DFT results

* Al2 Be1 Mn1 O6 [No. 62]: a learned potential, Reuss's bound at 300 K, on a structure that the potential relaxed and DFT didn't MLIP-predicted bulk modulus (Reuss average) at room temperature 230.3 GPa